Simulation summary

Ga4O16Ti7 in R-3m by r2SCAN meta-GGA (remark: the magnetic order is undecided) -> total magnetic moment per atom 0.00 μB/atom
Ag2CuAsSe4 in I-4 by r2SCAN+rVV10 -> total magnetic moment per atom 0.00 μB/atom
Nb4Fe5Ni2Si in C2/m, (11-2) surface by r2SCAN meta-GGA -> work function Φ 3.96 eV
GdN72W3 in P3, (0001) face by r2SCAN+rVV10 (remark: perhaps lowered by a distortion) -> surface formation energy 0.10 J/m²
Co3GeRh4 in I4/mmm, (110) face by r2SCAN meta-GGA -> surface formation energy 1.84 J/m²
KO8P2Sb in R-3 by r2SCAN meta-GGA -> mass density 3.47 g/cm³, E_hull (compound itself excluded from the hull) -22 meV/atom, atomisation energy per atom 4.92 eV/atom
CFe3Ga in R-3m by r2SCAN meta-GGA -> mass density 7.34 g/cm³, E_hull (compound itself excluded from the hull) 134 meV/atom, atomisation energy per atom 4.86 eV/atom, DOS at EF 0.45 per eV per atom
Fe3Pd in Fm-3m, (111) face by r2SCAN meta-GGA -> surface formation energy 2.22 J/m²